Simulation summary

| Formula | System | Method | Remark | Relative contribution of the named vibration to the band [%] |
|---|---|---|---|---|
| clean (0001) surface of the β polymorph of Si₃N₄ | band of the antisymmetric deformation of CH3 bonded to Si (mixed with the umbrella of CH3 bonded to N; 5 modes per cell) at the reacting site after the step SiMe3(NMe2) → SiMe3* + NMe2*, 1.5 nm² cell | r²SCAN+rVV10 | the product may have lower forms | 73 |
| α-quartz SiO₂(101̄0) (7.6 vicinal silanols nm⁻²) | band of the symmetric Si-C stretch of CH3 bonded to Si (mixed with the symmetric Si-O stretch of O bonded to two Si; one mode per cell) at the reacting site after the step O-H* + SiMe3(NMe2) → O-SiMe3* + HNMe2, 1.3 nm² cell | r²SCAN+rVV10 | the product may have lower forms; less sure, as it couples to atoms that were held | 58 |